Tl$_{2}$SnH$_{5}$F in No. 107
functional: SevenNet-0 (machine-learned potential)
remark: doubtful: it relaxed to a cell whose proportions differ from the given one's by over 8%
lowest q = 0 optical phonon frequency ν$_{opt}$ (minus sign if imaginary): -302.7 1/cm

HgAlGaSe$_{2}$Te$_{2}$ in No. 5
functional: HSE06
calculated E$_{g}$: 1.82 eV